Simulation summary

| crystal | space group | theory | density of states within about 0.4 eV of the Fermi level [states/eV per atom] | energy of mixing from NiSn2 and NiIn2 in the Fm-3m structure [meV/atom] |
|---|---|---|---|---|
| NiInSn | F-43m, no. 216 | DFT-HSE06 | 0.313 | -45.22 |